Computed values

Formula & Space group & Theory & Conduction-band effective mass [m_0] \\
\hline
Hf2SnO6 & P-3m1 & r2SCAN & 0.63 \\